Computed values

We ran BLYP on ordered Hg$_{0.8}$Zn$_{0.2}$Se (R3m) (-0.5% biaxial strain in the (0001) plane) and found that its strain energy is 0.494 meV/atom and its avg. in-plane stress (+ = tension) is -0.456 GPa.
We ran PET-MAD-S 1.6 (machine-learned potential) on HfFeGe (P-62m) (-2% biaxial strain in the (10-10) plane) and found that its strain energy is 11.65 meV/atom and its avg. in-plane stress (+ = tension) is -6.431 GPa.
When NbW$_{2}$Mo (Pm) (+1.5% uniaxial strain along [100], other dimensions held) is calculated with PET-MAD-S 1.6 (machine-learned potential), the strain energy is 3.471 meV/atom and the σ$_{uniaxial}$ (tensile > 0) is 4.446 GPa.
We ran PBE+D3(BJ) on wurtzite AlN (P63mc) (-4.5% biaxial strain in the (11-20) plane, other dimensions held) and found that its strain energy is 64.94 meV/atom and its avg. in-plane stress (+ = tension) is -23.87 GPa.